Calculated properties

AlB₄N₃As₂ (Cm)
functional: rev-vdW-DF2
remark: doubtful
effective mass of electrons: 0.60 m₀